Calculated properties

At the PBEsol on HSE06 geometries level, nitrogen incorporated on the oxygen sublattice in theta-Al2O3 (charge 0, spin 1/2, on the O site with 3 Al at a mean 1.79 Å, about Cs symmetry, nucleus: Al with 3 O at 1.75 to 1.79 Å and 1 N at 1.82 Å, 1.82 Å from the atom with the most spin, mean of 2 alike) shows a quadrupole coupling constant CQ(²⁷Al) of 5.74 MHz and a spin density integrated over the atom's Voronoi cell of 0.005 electrons.

At the PBEsol on HSE06 geometries level, a vacancy of Al in wurtzite AlN (P63mc) (charge -2, spin 1/2, about Cs symmetry, nucleus: Al with 4 N at 1.80 to 1.93 Å, 4.98 Å from the atom with the most spin, mean of 2 alike) shows a quadrupole coupling constant CQ(²⁷Al) of -9.25 MHz and a spin density integrated over the atom's Voronoi cell of 0.003 electrons.